Calculated properties

crystal & space group & system & functional & volume [Å³/atom] \\
\hline
RbKGe2H6 & Pm & - & PET-OMat-S (machine-learned potential) & 18.7 \\
barium copper bismuth arsenide Ba2Cu2BiAs & P-6m2 & P = 1 GPa & PBEsol & 26.4 \\
intermetallic GdAu2Mg & Fm-3m & - & r2SCAN & 21.0 \\
InGa2BP4 & Pm & - & r2SCAN & 19.2 \\